| crystal | symmetry | case | theory | remark | result |
|---|---|---|---|---|---|
| CuCdGe<sub>2</sub>As<sub>4</sub> | I-4, No. 82 | +2.4% biaxial strain in the (001) plane | r2SCAN meta-GGA | doubtful: the average over energy may be far from the value at the Fermi level itself, and can even change the other way | electronic density of states near the Fermi level (within about 0.2 eV) 0.474 states/eV per atom |
| Sc3Ir2Zn | P4/mmm | - | HSE06 hybrid DFT | - | electronic density of states near the Fermi level (within about 0.2 eV) 0.193 states/eV per atom |
| Sc2Hf2CoIrCu2 | P-4m2 | +4.5% biaxial strain in the (100) plane, other dimensions held | r2SCAN meta-GGA | - | electronic density of states near the Fermi level (within about 0.2 eV) 0.714 states/eV per atom; energy difference ΔE with respect to the unstrained lattice 60.21 meV atom⁻¹; ⟨σ<sub>∥</sub>⟩ (tension positive) 11.88 GPa |
| Fe<sub>2</sub>Pd<sub>3</sub>Ni<sub>3</sub> | Pm, No. 6 | +1.5% biaxial strain in the (001) plane | GGA-PBEsol | - | electronic density of states near the Fermi level (within about 0.2 eV) 1.078 states/eV per atom; spin polarization around the Fermi energy -65.73 %; largest atomic spin magnetic moment 2.787 μ_B; energy difference ΔE with respect to the unstrained lattice 6.162 meV atom⁻¹; ⟨σ<sub>∥</sub>⟩ (tension positive) 5.239 GPa |
| Au2Ag6Bi | Immm | - | r2SCAN-L | doubtful: the k-mesh, or the interpolation on it, may be too coarse | electronic density of states near the Fermi level (within about 0.2 eV) 0.259 states/eV per atom |
| LaPd<sub>3</sub>Ge | Imma, No. 74 | - | GGA-PBEsol | - | electronic density of states near the Fermi level (within about 0.2 eV) 0.535 states/eV per atom; Hill-averaged shear modulus G<sub>H</sub> 29.11 GPa; isotropic Young's modulus in the Voigt–Reuss–Hill (VRH) scheme 79.47 GPa; ν<sub>H</sub> 0.365; v<sub>L</sub> (polycrystal) 3.888 km s⁻¹; transverse elastic wave velocity in the polycrystal 1.792 km s⁻¹ |
| NbCu4 | R-3m | - | r2SCAN+rVV10 | - | electronic density of states near the Fermi level (within about 0.2 eV) 0.433 states/eV per atom |
| YZn<sub>2</sub>O<sub>6</sub> | P-31m, No. 162 | - | WC | doubtful: the cells may be in different spin or electronic states, so their differences needn't come from the stated change | electronic density of states near the Fermi level (within about 0.2 eV) 1.407 states/eV per atom |
| Pt2In3 | P-3m1 | -1% uniaxial strain along [11-20] | GGA-PBEsol | - | electronic density of states near the Fermi level (within about 0.2 eV) 0.244 states/eV per atom; uniaxial normal stress (compression negative) -0.933 GPa |
| Sc<sub>5</sub>Mn<sub>4</sub>Pd | P4/mmm, No. 123 | - | BEEF-vdW | - | electronic density of states near the Fermi level (within about 0.2 eV) 1.543 states/eV per atom; spin polarization around the Fermi energy -55.56 %; largest atomic spin magnetic moment 3.370 μ_B |
| NbCu8 | I4/mmm | - | DFT-LDA | - | electronic density of states near the Fermi level (within about 0.2 eV) 0.695 states/eV per atom |
| double perovskite barium erbium niobate | - | - | GGA-PBEsol | - | electronic density of states near the Fermi level (within about 0.2 eV) 1.045 states/eV per atom; spin polarization around the Fermi energy -100 %; largest atomic spin magnetic moment 2.841 μ_B |
| ordered Fe<sub>3</sub>Si<sub>0.5</sub>Ge<sub>0.5</sub> | P4/mmm, No. 123 | spins alternating (100) planes | r2SCAN meta-GGA | - | electronic density of states near the Fermi level (within about 0.2 eV) 0.831 states/eV per atom; spin polarization around the Fermi energy 9.33 %; largest atomic spin magnetic moment 2.707 μ_B |
| orthorhombic CrB | - | +4.5% shear strain between [001] and [010] | r2SCAN meta-GGA | - | electronic density of states near the Fermi level (within about 0.2 eV) 0.606 states/eV per atom; Fermi velocity averaged over the Fermi surface 3.619 10⁵ m/s; energy difference ΔE with respect to the unstrained lattice 12.48 meV atom⁻¹; tangential stress 10.76 GPa |
| hexagonal WN | P-6m2, No. 187 | +6.75% shear strain between [0001] and [1-100] | optB88-vdW | - | electronic density of states near the Fermi level (within about 0.2 eV) 0.559 states/eV per atom; Fermi velocity averaged over the Fermi surface 6.231 10⁵ m/s; energy difference ΔE with respect to the unstrained lattice 14.56 meV atom⁻¹; tangential stress 6.415 GPa |
| Sr<sub>2</sub>WAgO<sub>6</sub> | C2/m, No. 12 | +2.4% uniaxial strain along [001] | r2SCAN meta-GGA | - | electronic density of states near the Fermi level (within about 0.2 eV) 0.301 states/eV per atom; energy difference ΔE with respect to the unstrained lattice 2.977 meV atom⁻¹; uniaxial normal stress (compression negative) 2.994 GPa |